First-principles data

The reaction O-H* + Si2Cl6 + H2O → O-Si(SiCl3)Cl2* + HCl + H2O (first ligand exchange; SiCl3 = trichlorosilyl) on hydroxylated α-cristobalite SiO2(101) (single silanols, 4.9 OH/nm²) (1.63 nm² supercell) was studied in r2SCAN+rVV10 (remark: this method missed its lab check on barriers), where its activation energy from the adsorbed state equals 0.53 eV, its ETS relative to the separated reactants equals -0.88 eV, its E(TS) − E(adsorbed products) equals 0.69 eV and its maximum rise in energy from any state to a later one on the full reaction and desorption profile equals 1.02 eV.